Calculated properties

| compound | case | method | remark | Be segregation energy relative to the film centre, negative when favourable [eV per Be] |
|---|---|---|---|---|
| a free-standing (101) film of 6 cation layers cut from anatase (I41/amd) TiO2 | 2×1 cell, bare, doped with 1 Be for Ti and 1 O vacancy per 39 Å² cell, dopants in the outermost cation layer | one-shot HSE06 on r²SCAN+rVV10 orbitals and geometries | the same calculation in r2SCAN+rVV10 missed its lab check | -0.851 |
| slab model of the orthorhombic Pca21 ZrO2 (100) surface (free-standing, 6 cation layers) | polar axis c, 1×2 cell, bare, doped with 1 Be for Zr and 1 O vacancy per 51 Å² cell, dopants in the second cation layer | LDA on r²SCAN+rVV10 geometries | the same calculation in r2SCAN+rVV10 missed its lab check; the doped film is only metastable with the dopants in the middle; includes a rearrangement of a face with the dopants in the middle | -0.917 |